First-principles data

We ran DFT (r2SCAN) on Au$_{2}$RhZr [I4/mmm, tetragonal] and found that its free-carrier plasma frequency is 4.30 eV, its Fermi velocity v$_{F}$ (rms) is 6.60 ×10⁵ m/s, its resistivity–mean free path product (ρλ) is 18.7 ×10⁻¹⁶ Ω m², its ω$_{p}$,min is 3.57 eV, its plasma frequency along the direction where it is highest is 4.63 eV and its resistivity–mean free path product along the best axis is 16.1 ×10⁻¹⁶ Ω m².
When BiP [C2/m, monoclinic] is calculated with r²SCAN+rVV10, the free-carrier plasma frequency is 5.62 eV, the Fermi velocity v$_{F}$ (rms) is 10.5 ×10⁵ m/s, the resistivity–mean free path product (ρλ) is 17.4 ×10⁻¹⁶ Ω m², the ω$_{p}$,min is 3.60 eV, the plasma frequency along the direction where it is highest is 6.92 eV and the resistivity–mean free path product along the best axis is 13.2 ×10⁻¹⁶ Ω m².
We ran DFT (r2SCAN) on VTa$_{3}$Ca$_{3}$N$_{8}$ [R-3m, rhombohedral] and found that its free-carrier plasma frequency is 2.42 eV, its Fermi velocity v$_{F}$ (rms) is 3.04 ×10⁵ m/s, its resistivity–mean free path product (ρλ) is 30.8 ×10⁻¹⁶ Ω m², its ω$_{p}$,min is 2.13 eV, its plasma frequency along the direction where it is highest is 2.55 eV and its resistivity–mean free path product along the best axis is 27.2 ×10⁻¹⁶ Ω m².
We ran DFT (r2SCAN) on Sn$_{2}$Mg$_{2}$CaSr [P3m1, trigonal] and found that its free-carrier plasma frequency is 1.14 eV, its Fermi velocity v$_{F}$ (rms) is 4.28 ×10⁵ m/s, its resistivity–mean free path product (ρλ) is 169 ×10⁻¹⁶ Ω m², its ω$_{p}$,min is 1.12 eV, its plasma frequency along the direction where it is highest is 1.15 eV and its resistivity–mean free path product along the best axis is 165 ×10⁻¹⁶ Ω m².